* clean (0001) surface of cobalt, C atom (bonded to H and 2 C, and to Co of the surface) of intact adsorbed MgCp2, 1.19 nm⁻² coverage: r2SCAN+rVV10 (remark: partly dissociated, with a bond stretched by over 18%; at best metastable, as a reacted form is lower) C-H bond distance 1.11 angstrom, C–C bond length 1.44 angstrom, C–Co(surf) bond length 2.37 angstrom, perpendicular height above the outermost heavy atom of the adsorbate-free substrate 2.1 angstrom
* Ge(100)-p(2×2) (clean, buckled dimers), C atom (in C2H6In; bonded to 3 H and In; one of 2 alike) of the adsorbed product of the step InMe3 → InMe2* + Me*, 0.78 nm⁻² coverage: r2SCAN+rVV10 (remark: the product may have lower forms) C-H bond distance 1.09 angstrom, C-In bond distance 2.17 angstrom, perpendicular height above the outermost heavy atom of the adsorbate-free substrate 1.9 angstrom